Calculated properties

r2SCAN+U predicts that triclinic Ba1 Co2 F8 Sb1 in P1̄ has a m(Co) of 2.23 Bohr magnetons.
r2SCAN gives monoclinic intermetallic LaGa₂Al in C2/m a La 5d PDOS at E_F (states/eV/La atom) of 0.29, a La 4f PDOS at E_F (states/eV/La atom) of 0.047, a Ga 4s PDOS at E_F (states/eV/Ga atom) of 0.009, a Ga 4p PDOS at E_F (states/eV/Ga atom) of 0.087 and an Al 3p PDOS at E_F (states/eV/Al atom) of 0.070.